DFT results

r²SCAN+rVV10 gives the etch step CF3I(g) → CF3 (near the surface, with no covalent bond to it) + I (on 2 Ni) (CF3I breaking its C-I bond) on clean NiO(100) (surface unit cell of 1.38 nm²) (remark: a structure isn't fully relaxed; no Hubbard U) a Bader charge of the reacting Ni atom at the transition state of 1.18 e, a Bader charge of the reacting O atom at the transition state of -1.24 e, a Bader charge of the reacting C atom at the transition state of 1.94 e and a Bader charge of the reacting I atom at the transition state of -0.48 e.